Computed values

| Formula | Symmetry | Theory | Magnetic moment [μB/atom] |
|---|---|---|---|
| NiRh2 | Immm, orthorhombic | r2SCAN meta-GGA | 0.6 |
| CaFeN2 | I-42d | DFT (PBE) | 0.0 |
| vanadium(III) chloride | R-3c, rhombohedral | r²SCAN+U+rVV10 | 0.5 |
| LaAsTe | P2_1/m, monoclinic | r²SCAN+rVV10 | 0.0 |
| antimony trioxide | P4_2/nmc, tetragonal | DFT (PBE) | 0.0 |
| BaLa2F8 | C2/m, monoclinic | HSE06 hybrid DFT | 0.0 |
| yttrium chloride | C2/m, monoclinic | r²SCAN+D4 | 0.0 |
| Cs2PbTa2O7 | Imm2, orthorhombic | r2SCAN meta-GGA | 0.0 |
| 4H-PbI2 | P63mc | optB86b-vdW | 0.0 |
| B2 YRh | Pm-3m, cubic | DFT (PBE) | 0.0 |
| Ba2Sr2Nb2O9 | C2/c, monoclinic | r²SCANh | 0.0 |
| RbVO2 | I-42d, tetragonal | r²SCAN+U | 0.5 |